CH$_{3}$CH$_{2}$I/Mo(110) adsorption system by detailed balance with unit sticking on RPBE//rev-vdW-DF2 (remark: the same calculation in rev-vdW-DF2 missed its lab check on binding energies) -> log10 of the desorption rate constant in s⁻¹ (200 °C) 10.7, log10 of the desorption rate constant in s⁻¹ (300 °C) 11.6, log10 of the desorption rate constant in s⁻¹ (400 °C) 12.2